DFT results

HSE run on YCd2SbO6 (space group R3, #146) (remark: without LO-TO splitting) finished: highest Γ-point phonon frequency = 723 cm-1
PBEsol+SOC run on Ni2Bi (space group Fd-3m) finished: net spin moment = 0.2 μ_B/atom